First-principles data

At the DFT-PBE level, a free-standing 2D crystal of GaTe shows an ionization potential of 5.30 eV.
At the DFT-PBE level, a free-standing 2D crystal of WMoSe3Te (+0.75% uniaxial strain along the shortest lattice vector) (remark: doubtful) shows an ionization potential of 5.25 eV.